Simulation summary

Compound  System  Theory  Remark  Vacancy-mechanism activation energy referenced to Ni self-diffusion, ΔEm − Eb with Eb positive for attraction [eV]
Ta on Ni's site in amorphous Ni50Zr50  mean over sites  r²SCAN  this method missed its lab check; a learned potential made the glass; only 1 site gave a value; sites were chosen for an easy hop of the host's atom  -0.22
hafnium in place of an nickel atom in amorphous Ni50Zr50  averaged over sites  r²SCAN  this method missed its lab check; a learned potential made the glass; some hops differ from the host atom's; only 1 site gave a value; sites were chosen for an easy hop of the host's atom  -0.69
germanium in place of an nickel atom in amorphous Ni50Ta50  averaged over sites  r²SCAN  this method missed its lab check; a learned potential made the glass; only 2 sites gave a value; sites were chosen for an easy hop of the host's atom  -0.34